compound  case  method  remark  electronic energy of the triplet relative to the singlet [eV]
gaseous CI2  name: diiodomethylene  ωB97M-V//ωB97X-D3(BJ)  -  0.38
gaseous La(OH)  name: hydroxolanthanum  B2GP-PLYP-D3(BJ)//ωB97X-D3(BJ)  -  0.30
gaseous CrF5⁺  singlet, in loosely held pieces, cation of: chromium pentafluoride  ωB97M-V//ωB97X-D3(BJ)  a ground state's spin is unsure; spin-contaminated  0.00
gaseous CoMe(CO)3  name: tricarbonyl(methyl)cobalt  ωB97M-V//ωB97X-D3(BJ)  a ground state's spin is unsure  0.02